the gas-phase reaction [CoBr2]2 → 2 CoBr2 was studied in PBE0-D3(BJ) (remark: not checked against measurements; a ground state's spin is unsure), where its dissociation enthalpy at 298 K equals 125.9 kJ/mol and its reaction entropy at 298 K and 1 bar equals 149 J/(mol K). the gas-phase reaction [InH2(NEtMe)]2 → 2 InH2(NEtMe) was studied in CCSD(T)//PBE0-D3(BJ) (remark: not checked against measurements), where its dissociation enthalpy at 298 K equals 207.8 kJ/mol. Within ωB97M-V//PBE0-D3(BJ), the gas-phase reaction [CoI2]2 → 2 CoI2 (remark: not checked against measurements; spin-contaminated; a ground state's spin is unsure; spin-orbit coupling is treated only roughly) is found to have a dissociation enthalpy at 298 K of 131.8 kJ/mol, a Gibbs energy of reaction at 298 K and 1 bar of 87 kJ/mol, a Gibbs energy of reaction at 500 K and 1 bar of 54 kJ/mol and a Gibbs energy of reaction at 700 K and 1 bar of 20 kJ/mol. the gas-phase reaction [BCl3]2 → 2 BCl3 was studied in PBE0-D3(BJ) (remark: not checked against measurements; the dimer is a loose pair), where its dissociation enthalpy at 298 K equals 8.1 kJ/mol and its reaction entropy at 298 K and 1 bar equals 125 J/(mol K). Within r2SCAN-D4//PBE0-D3(BJ), the gas-phase reaction [Y(OtBu)3]2 → 2 Y(OtBu)3 (remark: not checked against measurements) is found to have a dissociation enthalpy at 298 K of 291.5 kJ/mol. Within r2SCAN-D4//PBE0-D3(BJ), the gas-phase reaction [Y(NH2)3]2 → 2 Y(NH2)3 (remark: not checked against measurements) is found to have a dissociation enthalpy at 298 K of 261.8 kJ/mol. the gas-phase reaction [ZnMe(NEtMe)]2 → 2 ZnMe(NEtMe) was studied in ωB97M(2)//PBE0-D3(BJ) (remark: not checked against measurements), where its dissociation enthalpy at 298 K equals 134.4 kJ/mol. the gas-phase reaction [MoH5]2 → 2 MoH5 was studied in ωB97M-V//PBE0-D3(BJ) (remark: not checked against measurements; unsure, as CCSD(T) disagrees), where its dissociation enthalpy at 298 K equals 287.1 kJ/mol, its Gibbs energy of reaction at 298 K and 1 bar equals 229 kJ/mol, its Gibbs energy of reaction at 500 K and 1 bar equals 191 kJ/mol and its Gibbs energy of reaction at 700 K and 1 bar equals 153 kJ/mol.